Computed values

Within r2SCAN+D4, with independent particles, Hf4AsN4Br2 (R-3m) (gap: HSE06, wavelength: 248, period: 100, width: 27, height: 150) is found to have a film's refractive index n at 248 nm of 2.88 and a film's extinction coefficient k at 248 nm of 1.52.
Within r2SCAN, Mg3Si(BO3)2(CO3)2 (R-3) is found to have a shear modulus of 93 GPa and a Young's modulus of 231 GPa.
Within r2SCAN+U, VCrGaO4F (C2/m) is found to have a largest atomic moment of 2.45 μB, a magnetisation of 0.00 T and a lead of parallel spins over the best other order of -1 meV per magnetic atom.
Within revTPSS, MoFe5Al2 intermetallic (R-3m) is found to have a density of 7.70 g/cm³ and a states at Fermi level of 0.50 per eV per atom.
The (210) surface of B2 MnNi (Pm-3m) was studied in r2SCAN, where its work function equals 4.19 eV.
the potassium zinc aluminum arsenide KZnAlAs2 (P3m1) was studied in r2SCAN+rVV10, where its net magnetic moment equals 0.00 μB per atom.
the barium calcium silicide BaCaSi (F-43m) was studied in HSE06, where its calculated least direct gap equals 0.72 eV.
TiAs2Se2 (R-3m) (spin-orbit: if heavy) was studied in r2SCAN with the coupling to phonons (remark: relaxed again to a c axis 7% longer than its try's), where its Sommerfeld coefficient γ in r2SCAN, with any correction for spin-orbit coupling equals 4.33 mJ/(mol K²).
the tungsten osmium nitride W2Os2N (R-3m) was studied in vdW-DF-cx, where its volume equals 12.8 Å³ per atom.
A (011)-oriented surface of chromium niobium oxide CrNbO4 (P2/c) was studied in r2SCAN+U, where its surface energy equals 1.40 J/m².
A (111)-oriented surface of copper telluride CuTe (Fm-3m) was studied in r2SCAN+rVV10, where its surface energy equals 0.25 J/m².
the manganese platinum oxide MnPt3O4 (Pm-3n) was studied in r2SCAN+U, where its density equals 12.21 g/cm³, its energy above competing phases equals 193 meV/atom and its states at Fermi level equals 0.13 per eV per atom.
Within PBEsol, with the gap widened to HSE06's, the cadmium telluride CdTe is found to have an electronic permittivity with the gap widened to HSE06's of 7.3 and a static permittivity with the gap widened to HSE06's of 10.4.
Within HSE06, the gallium aluminum oxide Ga2Al4O9 (P-3c1) is found to have a calculated least direct gap of 6.72 eV, a calculated band gap with spin-orbit coupling of 6.66 eV, a density of 4.90 g/cm³ and an energy above competing phases of 18 meV/atom.
the lead platinum sulfide PbPtS3 (Pnma) was studied in r2SCAN+rVV10, where its volume equals 20.7 Å³ per atom.
the cesium telluride Cs2Te3 (Cmc21) was studied in HSE06, where its net magnetic moment equals 0.00 μB per atom.